Calculated properties

According to RPBE//rev-vdW-DF2, Ta(CH3)2(NH2)Cl2(ads) → Ta(CH3)2Cl2(ads) + NH2(ads) on ε-TaN(10-11) (N termination) (remark: this method puts whole depositions too far uphill; a bond is so stretched that an adsorbate may be little more than its pieces) has a ΔE of reaction with adsorbates at infinite separation of -0.83 eV. At the r2SCAN+rVV10//rev-vdW-DF2 level, the surface step MoOCl4* + SiCl3* → MoOCl3* + SiCl4* at MoSi2(110) in its tetragonal phase with mixed Mo/Si termination (remark: this method puts whole depositions too far uphill) shows a ΔE of reaction with adsorbates at infinite separation of -0.31 eV. At the r2SCAN+rVV10//rev-vdW-DF2 level, the reaction [CH3][N]1[SiH]2[N]([CH3])[C]12[CH3]* → cyclo[C(CH3)(NCH3)N(CH3)SiH]* on Ni/Si-terminated NiSi(010) (axes b < a < c) (remark: not checked against measurements; a pose with a barely broken bond is lower) shows a ΔE of reaction with adsorbates at infinite separation of 0.40 eV. According to PBE0-D3(BJ) on r2SCAN+rVV10 geometries, the reaction Si-C + HCl → Si-Cl + H-C of one molecule with one Si-C bond in H-containing amorphous SiOCN (11 at.% H, simulated as Si40O40N18C10H14) (at one 1.98 Å bond picked for a low transition state, with the attacked Si bonded to 3 O and 1 C, and the leaving C to 2 H and 2 Si at angles of 101°, 102° and 140° to the bond) (remark: the same calculation in r2SCAN+rVV10 missed its lab check on reaction energies; the glass is a bond-switching model; includes a lasting rearrangement of the glass) has an energy of reaction from the separated gas molecule and glass, negative when energetically favored of -2.91 eV. At the rev-vdW-DF2 level, the reaction HCHO* → CH2* + O* on Ru(0001) precovered with 1.3 PhEt per nm² (1.59 nm² cell, PhEt: ethylbenzene) (remark: not checked against measurements) shows a ΔE of reaction with adsorbates at infinite separation of -1.05 eV. According to rev-vdW-DF2//r2SCAN+rVV10, the reaction O-H* + O-B(OEt)2* → (O)2B(OEt)* + EtOH (later ligand exchange; following O-H* + B(OEt)3 → O-B(OEt)2* + EtOH; the grafted B is bonded to one O of the surface) on OH-covered a-SiO2 with 4.1 OH sites per nm² (1.45 nm² cell) (remark: not checked against measurements; one patch of a glass that a learned potential made) has an energy of reaction including desorption of the gaseous product of 1.03 eV, a reaction energy to the bound products, pre-desorption of 0.66 eV and a gaseous product desorption energy of 0.36 eV. At the optB88-vdW//rev-vdW-DF2 level, the reaction RuH(a) → Ru(a) + H(a) on RuAl(110) with a mixed Al/Ru termination (remark: this method puts whole depositions too far uphill) shows a ΔE of reaction with adsorbates at infinite separation of -0.34 eV. According to HSE06-D3(BJ)//r2SCAN+rVV10 with a ωB97M-V cluster correction, the etch step (*Ge)(*GeH)2Ge• + ClF3(g) → (*Ge)(*GeH)2GeF + ClF2(g) (the dangling bond taking F from ClF3) on Ge(110) surface with each topmost Ge atom bonded to one H atom (1.36 nm² cell) (remark: not checked against measurements; other bonds change too) has a reaction energy ΔE_r (free reactants to adsorbed products, desorption excluded) of -5.25 eV. At the rev-vdW-DF2 level, the reaction Hf(NH3)Cp2Cl2* → Hf(NH3)Cp2Cl* + Cl* on Hf/N-terminated HfN(100) (remark: this method puts whole depositions too far uphill) shows a ΔE of reaction with adsorbates at infinite separation of -0.55 eV. At the r2SCAN+rVV10//rev-vdW-DF2 level, the reaction Al(Me-amd)(C2H5)2* → Al(Me-amd)(C2H5)* + C2H5* on Al/Cu-terminated η2-CuAl(001) (axes b < c < a) (Me-amd: N,N'-dimethylacetamidinate) (remark: this method puts whole depositions too far uphill) shows a ΔE of reaction with adsorbates at infinite separation of -0.99 eV. At the rev-vdW-DF2 on r2SCAN+rVV10 geometries level, the reaction Si-C + HCl → Si-Cl + H-C of one molecule with one Si-C bond in amorphous Si42C10O64 cell representing H-free SiOC with 9 at.% C (at one 1.88 Å bond picked for a low product, with the attacked Si bonded to 3 O and 1 C, and the leaving C to 4 Si at angles of 108°, 110° and 128° to the bond) (remark: the same calculation in r2SCAN+rVV10 missed its lab check on reaction energies; the glass is a bond-switching model) shows an energy of reaction from the separated gas molecule and glass, negative when energetically favored of -1.69 eV. According to rev-vdW-DF2, the reaction CH4* → CH3* + H* on Rh(211) precovered with 7.5 CH3 per nm² (1.07 nm² cell) (remark: not checked against measurements) has a ΔE of reaction with adsorbates at infinite separation of 0.92 eV.